Formula, Space group, Theory, Remark, Energy given off in reacting with ice [eV per molecule]
Sr2AlVO6, Fm-3m, r2SCAN meta-GGA, the crystal is unstable, 3.17